Computed values

[PBEsol on r²SCAN+rVV10 geometries] anatase TiO2 with 4 Ti replaced by P and 1 Ti vacancy per 16 f.u., lowest-energy config. found, stress σ = 0, s.g. P1, ideal anatase axes a ≤ b (remark: this method missed its lab check): optical relative permittivity parallel to a = 5.11, high-frequency dielectric constant along b = 4.59, high-frequency dielectric constant along c = 4.55
[GGA-PBEsol] (110)-oriented rock-salt MgO/ZnO superlattice, 2 and 2 cation planes in turn, stress-free, space group Pmmn, pseudocubic axes a ≤ b (remark: the same calculation in PBEsol on the r2SCAN+rVV10 structure missed its lab check): optical relative permittivity parallel to a = 4.04, high-frequency dielectric constant along b = 4.04, high-frequency dielectric constant along c = 4.22
[DFT-LDA] TiO2 in the rutile structure with 4 P in place of Ti and 1 vacant Ti site for every 12 formula units, space group C2, lowest-energy configuration sampled, fully relaxed at zero pressure, a ≤ b in the parent rutile frame (remark: the same calculation in PBEsol on the r2SCAN+rVV10 structure missed its lab check; the rutile cell is partly reconstructed): optical relative permittivity parallel to a = 4.87, high-frequency dielectric constant along b = 5.07, high-frequency dielectric constant along c = 4.79